[r²SCAN] orthorhombic TiPd₂ [Immm]: electrical resistivity at 300 K = 12 μΩ cm
[LDA] wurtzite gallium monophosphide [P6₃mc], +3% biaxial strain in the (11-20) plane, other dimensions held: E_strained − E_unstrained = 23.58 meV per atom, avg. in-plane stress (+ = tension) = 5.906 GPa
[r²SCAN] monoclinic Cu₄AlGaS₆ [Cm], +2.4% biaxial strain in the (001) plane: cell parameter a = 6.621 angstrom, unit-cell parameter b = 11.43 angstrom, lattice parameter c = 6.392 angstrom, density = 4.019 g/cm³, mean distance to the closest neighbouring atom = 2.270 angstrom, minimum first-shell distance around Al = 2.273 angstrom
[PBEsol] hexagonal Ti₃IrAgIn₃ [P6̄] (remark: doubtful): electrical resistivity at 300 K = 147 μΩ cm
[r²SCAN] ZrRuFeSi [F-43m]: average volume per atom = 14 A^3/atom
[PBEsol] tetragonal InScCu₂O₂Te₂ [P4mm], at 10 GPa: average volume per atom = 15 A^3/atom
[PBEsol] rhombohedral BeZn₄S₃Te₂ [R3m]: E_f = -0.6 eV/atom
[PET-OMAD-S (machine-learned potential)] CdSe [Fm-3m]: polycrystalline shear modulus in the Voigt-Reuss-Hill approximation = 30.33 GPa, polycrystalline Young's modulus (Hill) = 78.91 GPa, elastic tensor component C11 = 123.9 GPa, elastic tensor component C12 = 37.19 GPa, elastic tensor component C44 = 23.80 GPa, Poisson's ratio from the Hill-averaged bulk and shear moduli = 0.301; vs lab value: CdSe (P63mc): shear modulus = 15.3 GPa, Young's modulus = 42 GPa, Poisson's ratio = 0.37
[PBEsol] monoclinic SrSnN₂O₈ [C2/m] (remark: without LO-TO splitting): highest Γ-point phonon frequency = 1097 cm^-1
[PBEsol] cubic NiCuIn [F4̄3m]: electrical resistivity at 300 K = 8 μΩ cm
[SOGGA11] tetragonal Sc₈CuRuRh₂ [I4/mmm]: electronic DOS in a window of about ±0.4 eV centered on the Fermi energy = 1.053 states/eV per atom
[LDA] monoclinic CsVS₂ [C2/c], on the lattice of CsVSe2: net magnetization = 0.2 μ_B/atom